DFT results

C5 Hf16 N3 (R-3m, #166)
functional: r²SCAN
compression modulus: 157 GPa

Ag2HgSiSeS3 (Cm)
functional: G0W0 with spin-orbit coupling
calculated band gap: 1.48 eV